A Zn atom (bonded to 4 O; 3.47 Å from the defect) at interstitial H (charge +1; as a hydroxyl; nearest metals Ga at 2.5 Å, Zn at 2.6 Å, Zn at 2.9 Å, Zn at 2.9 Å and Zn at 3.0 Å) in amorphous Ga-Zn oxide (Ga:Zn = 1:5) was studied in DFT-r2SCAN (remark: such values missed their lab check; a learned potential made the glass), where its ⁶⁷Zn C_Q equals 21.8 MHz and its η_Q equals 0.68.
Within DFT-r2SCAN, a Zn atom (neighbours O at 1.90, 2.03, 2.04 and 2.05 Å; nearest metal Zn at 2.79 Å; 3.89 Å from the defect) at interstitial H (charge +1; as a hydroxyl; nearest metals Ga at 2.4 Å, Zn at 2.6 Å, Ga at 3.2 Å, Zn at 3.4 Å and Zn at 3.6 Å) in amorphous Ga-Zn oxide (Ga:Zn = 1:1) (remark: such values missed their lab check; a learned potential made the glass; includes a lasting rearrangement of the glass; the sign means little, as η is near 1) is found to have a ⁶⁷Zn C_Q of -24.8 MHz and a η_Q of 0.94.